First-principles data

crystal	system	theory	remark	result
pristine (0001) facet of α-phase Al2O3	surface Al atom (bonded to H and 3 O; 0.6 Å above the adsorbate-free surface's top heavy atom) beside reacted AlHMe2 (split into CH3Al (on O), H (on Al) and CH3 (on Al)), θ = 0.73 nm⁻²	r2SCAN+rVV10	other products may be lower	interatomic distance between bonded Al and H atoms 1.59 Å; length of the shortest aluminum–oxygen bond 1.73 Å; longest Al–O bond length 1.88 Å
Ga1 N1	pair made of Al substituting for Ga and interstitial H, charge state -1, Cs symmetry	PBEsol at r2SCAN's lattice	-	bond length r(Al–H) in the defect centre 1.779 Å